Simulation summary

r2SCAN run on monoclinic AlScYN3 in Cm finished: shortest distance from Al to its first shell of neighbours = 2.098 Å, longest distance from Al to its first shell of neighbours = 2.250 Å
PBEsol run on trigonal Al2Ti4CP in P-3m1 finished: volume = 15 Å³ per atom